Simulation summary

the gas-phase dissociative electron attachment e⁻ + AlH(NH3) → Al(NH3)⁻ (as loosely held pieces) + H by CCSD(T)//ωB97X-D3(BJ) (remark: not checked against measurements) => 0 K thermochemical threshold energy 2.95 eV
Si, native Si interstitial adjacent to a substitutional Sb impurity, charge 0, spin 1/2, about Cs symmetry, nucleus: Si with 4 Si at 2.29 to 2.44 Å, part of the defect, 3.05 Å from the atom with the most spin by PBEsol on HSE06 geometries => integrated spin magnetization in the atom's Voronoi volume 0.051 electrons
a-In2O3, O atom (bonded to 4 In at 2.11 to 2.18 Å), undefected host, quenched structure no. 1 by r2SCAN (remark: such values missed their lab check; a learned potential made the glass) => ¹⁷O C_Q 3.08 MHz, asymmetry ηQ of the quadrupole coupling tensor 0.37
gas-phase dissociation 4-MeOC6H4NH2⁺ → C6H6N (SMILES Nc1cc[c]cc1) + OCH3⁺ (rearranged), parent molecule: 4-methoxyaniline by ωB97M-V//ωB97X-D3(BJ) (remark: not checked against measurements) => fragmentation energy at 0 K 4.53 eV